Computed values

1. tetragonal OsPt₂Ni (No. 123): PET-OMat-S (machine-learned potential) E_form 0.17 eV per atom
2. 15R-SiC (R3m): DFT-PBEsol (remark: doubtful: it includes the strain energy of another functional's geometry) E_form -0.27 eV per atom [experiment: formation enthalpy = -65.6 kJ/mol (15R, 298 K)]
3. WTe2 (Pmn21), +1% uniaxial strain along [010]: r2SCAN+D3(BJ) mean atomic volume 26.2 Å3/atom
4. trigonal CsK₂ScV₂O₈ (No. 164), -2% axial strain in the [112̄0] direction: PET-OMat-S+D3(BJ) (machine-learned potential) strain energy per atom 2.228 meV atom⁻¹, tension-positive uniaxial stress -2.227 GPa